DFT results

At the PBEsol level, K2SnCl6 [#164] shows a mean electronic relative permittivity of 2.879 and a long-wavelength refractive index (mean over directions) of 1.697. As measured, K2SnCl6 (Fm-3m) has a refractive index of 1.6517 (single crystal, at 656.3 nm).
At the PBEsol level, K2In2As2O [#12] (remark: doubtful) shows a mean electronic relative permittivity of 7.962 and a long-wavelength refractive index (mean over directions) of 2.822.
According to r2SCAN, NaAuF4 [#140] has a mean electronic relative permittivity of 2.480, a long-wavelength refractive index (mean over directions) of 1.575 and a birefringence (extraordinary less ordinary index) of 0.046.
According to PBEsol, Cd3S2Se [Cmc21] (remark: doubtful) has a mean electronic relative permittivity of 6.736 and a long-wavelength refractive index (mean over directions) of 2.595.
At the LDA level, ordered LiCl0.5Br0.5 [#122] shows a mean electronic relative permittivity of 2.696, a long-wavelength refractive index (mean over directions) of 1.642 and a birefringence (extraordinary less ordinary index) of 0.002.
According to PBEsol, CsICl6 [#166] has a mean electronic relative permittivity of 3.926, a long-wavelength refractive index (mean over directions) of 1.981 and a birefringence (extraordinary less ordinary index) of 0.153.
According to r2SCAN, CaZnMg2O4 [#25] has a mean electronic relative permittivity of 3.663 and a long-wavelength refractive index (mean over directions) of 1.914.
At the r2SCAN level, MoW2N6 [C222] (at 1 GPa) (remark: doubtful) shows a mean electronic relative permittivity of 10.14 and a long-wavelength refractive index (mean over directions) of 3.185.